When Ga1 La2 Rh1 in P21/m, no. 11 is calculated with DFT-r2SCAN, the L* is 75, the redness (a*) is 3, the colour coordinate b* is 0.00 and the chroma (C*ab) is 3.